DFT results

Compound  Space group  Case  Functional  Result
YTaGa  P4/nmm  in the ScTaGa lattice  TM  electronic DOS in a window of about ±0.2 eV centered on the Fermi energy 0.820 states/eV per atom
HfZrO4  Cmmm  at 3 GPa  GLLB-SC  calculated band gap E_g 6.73 eV